DFT results

YZn<sub>3</sub>N<sub>3</sub> in #194 / DD-RSH-CAM / calculated largest energy gap near the Fermi level: 2.097 eV / calculated energy gap between occupied and unoccupied states: 2.097 eV
Ti<sub>2</sub>Cl<sub>3</sub>I<sub>3</sub> in #38, Sn atom occupying a Ti lattice site, site fraction 1/8 / LDA (remark: doubtful: the moment doesn't fit the electron count, so bands are partly filled on this k-mesh) / calculated largest energy gap near the Fermi level: 0.613 eV / calculated energy gap between occupied and unoccupied states: 0.000 eV
CrVO4-type aluminium orthophosphate / B3LYP / calculated largest energy gap near the Fermi level: 7.635 eV / calculated energy gap between occupied and unoccupied states: 7.635 eV [expt.: AlPO4 (phase not stated): optical gap 8.1 eV]
KNaZn<sub>3</sub>O<sub>4</sub> in #8, neutral Zn vacancy (site 3 of 3), simulation box of 27 atoms / HSE06 / calculated largest energy gap near the Fermi level: 1.668 eV / calculated energy gap between occupied and unoccupied states: 0.199 eV / total magnetization of the cell: 2 Bohr magnetons / largest on-site spin moment: 0.800 Bohr magnetons
Al<sub>7</sub>P<sub>4</sub>As<sub>3</sub> in #146, S atom occupying a P lattice site (site 2 of 2), site fraction 1/12 / HSE06 / calculated largest energy gap near the Fermi level: 2.158 eV / calculated energy gap between occupied and unoccupied states: 0.000 eV
Rb<sub>2</sub>AgCrCl<sub>6</sub> in #225, neutral Rb-on-Ag antisite, simulation box of 40 atoms / HSE06 / calculated largest energy gap near the Fermi level: 2.771 eV / calculated energy gap between occupied and unoccupied states: 2.771 eV / total magnetization of the cell: 12 Bohr magnetons / largest on-site spin moment: 2.903 Bohr magnetons
Pb7S3Se3Te in Cm, Sn substituting for Pb (site 2 of 7), 1 in 21 / r²SCAN50 / calculated largest energy gap near the Fermi level: 2.379 eV / calculated energy gap between occupied and unoccupied states: 2.379 eV
Sc2Zn3O6 in R3m, Ga substituting for Zn (site 1 of 3), 1 in 9 / PBEsol / calculated largest energy gap near the Fermi level: 1.717 eV / calculated energy gap between occupied and unoccupied states: 0.000 eV